compound, case, theory, remark, result
"bare, unpassivated NiSi(010) (space group No. 62, Pnma setting, b shortest)", "surface Ni atom (bonded to 4 Si, and to I and Ti of the adsorbate; 0.2 Å above the adsorbate-free surface's top heavy atom) beside intact adsorbed TiI4, coverage = 0.89/nm2", PBEsol ΔSCF on r2SCAN+rVV10 geometries, "its lab check passed, but had no case like this; the thin slab distorts; the surface is metastable, as it has a lower form; partly dissociated, with a bond stretched by over 18%; its calibration, in a metal, may not carry over; at best metastable, as a reacted form is lower", Ni 2p3/2 core-level binding energy relative to EF (calibrated against one experimental peak) 853.07 eV
"Si(100)-(2×1) with every dimer capped by one OH and one H, the OH groups aligned on one side of the row", "Ni atom (in C10H10Ni; bonded to 8 C) of reacted NiCp2 (inserted into a surface Si-Si bond), coverage = 0.85/nm2", r2SCAN ΔSCF on r2SCAN+rVV10 geometries, "its lab check passed, but had no case like this; the surface is metastable, as it has a lower form; its calibration, in a metal, may not carry over; other products may be lower; less sure for a transition metal in a compound", "Ni 2p3/2 core ionization energy (relative to the vacuum level of the surface with no adsorbate, calibrated using one experimental peak) 858.16 eV"